- Ga2SSe, neutral gallium vacancy (next to 1 Ga, 2 S and 1 Se) in a sheet, 32-atom simulation cell: GGA-PBEsol (remark: doubtful) E_vac − EF 5.63 eV
- Au2PdSn6, (100) film, slab thickness of about 10 Å, surface indexed in the ordered cell: GGA-PBEsol E_vac − EF 4.42 eV
- Au8Sn (001) (space group I4/mmm, tetragonal), film thickness 4.1 Å: LDA (remark: doubtful) E_vac − EF 5.14 eV
- C4NbTaTi2 (110) (space group P4mm, tetragonal), film thickness 4.4 Å: HSE E_vac − EF 3.41 eV
- Co2MgZr (110) (space group Fm-3m, cubic), film thickness 8.6 Å: HSEsol+SOC E_vac − EF 4.01 eV
- IrLa3Mg3Pd2 (10-10) (space group P-62m, hexagonal), film thickness 19.4 Å: r²SCAN E_vac − EF 2.76 eV
- La5Ir2Zn5 (space group C2/m), (100) surface, 17.2 Å film: r²SCAN+D3(BJ)-ATM E_vac − EF 2.61 eV
- rhodium(IV) oxide (110) (space group Pa-3, cubic), film thickness 6.8 Å: HSE E_vac − EF 6.07 eV
- Ir2Mg6Rh, (0001) film, slab thickness of about 8 Å, indexed in the ordered cell, Mg atoms nearest the surface replaced with In: r²SCAN E_vac − EF 3.68 eV
- Zr2Sn (space group I4/mmm), (100) surface, 9.3 Å film: WC E_vac − EF 3.39 eV
- Co3GeNb2 (10-10) (space group P63/mmc, hexagonal), film thickness 12.6 Å: GGA-PBEsol E_vac − EF 4.43 eV
- CoFeSi (010) (space group Pnma, orthorhombic), film thickness 3.7 Å: GGA-PBEsol E_vac − EF 4.81 eV
- HfMgSn2 (10-10) (space group R-3m, rhombohedral), film thickness 5.7 Å: GGA-PBEsol E_vac − EF 3.84 eV
- chromium aluminium carbide (11-20) (space group R3m, rhombohedral), film thickness 5.6 Å: HISS (remark: doubtful) E_vac − EF 4.30 eV
- CoTi (010) (space group Pnma, orthorhombic), film thickness 6.1 Å: r²SCAN E_vac − EF 4.44 eV
- CuHf5Rh4 (110) (space group P4/mmm, tetragonal), film thickness 4.6 Å: HSE E_vac − EF 3.91 eV
- FeNb2S6 (space group C2/m, monoclinic), sheet, thickness of 2 layers: rVV10 E_vac − EF 5.77 eV
- Ir2RhAl8 (space group Immm), (001) surface, 5.7 Å film: SOGGA E_vac − EF 4.67 eV
- Al2Mo2Ti, (100) film, slab thickness of about 10 Å, surface indexed in the ordered cell: rVV10 E_vac − EF 4.49 eV
- Zr6PdSe2 (space group P-62m), (10-10) surface, 12.9 Å film: GGA-PBEsol E_vac − EF 3.62 eV
- LaPdSn2 (001) (space group Cmcm, orthorhombic), film thickness 4.6 Å: HSE E_vac − EF 4.31 eV
- Ca6OSn2 (111) (space group Fm-3m, cubic), film thickness 5.6 Å: HSE (remark: doubtful) E_vac − EF 3.22 eV
- ErGeTi, (001) film, about 8 Å thick, with yttrium in place of the outermost erbium: HISS E_vac − EF 2.89 eV
- MnPRh (001) (space group Pnma, orthorhombic), film thickness 10.5 Å: r²SCAN E_vac − EF 4.36 eV
- YZnGa3, (100) film, about 8 Å thick, with Al for the outermost Ga: HSEsol E_vac − EF 4.33 eV
- AgTi4Zn, (110) film, about 8 Å thick, with gold in place of the outermost silver: GGA-PBEsol (remark: doubtful: the cells may be in different spin or electronic states, so their differences needn't come from the stated change) E_vac − EF 4.05 eV
- La3Ag2Zn, (110) film, about 11 Å thick ({110} on the underlying cubic axes), with Y for the outermost La: r²SCAN E_vac − EF 3.32 eV
- C2MgSSc4 (11-20) (space group P-6m2, hexagonal), film thickness 6.7 Å: LDA E_vac − EF 3.13 eV
- GeNbTe4, sheet: HISS E_vac − EF 4.70 eV
- Ca2MgPd2 (010) (space group Immm, orthorhombic), film thickness 11.7 Å: r²SCAN E_vac − EF 3.24 eV
- IrMo, (110) film, thickness ≈ 10 Å, indexed as {100} in the underlying cubic cell, Rh substituted for the outermost Ir: vdW-DF-cx E_vac − EF 4.57 eV
- Pd5Sn (10-10) (space group R32, rhombohedral), film thickness 8.3 Å: HSE E_vac − EF 4.77 eV